Simulation summary

gallium niobate [I-4] by r2SCAN => Hill-averaged shear modulus GH 15.24 GPa, Young's modulus E in the Hill approximation 39.00 GPa, c11 54.66 GPa, c12 5.16 GPa, c13 24.34 GPa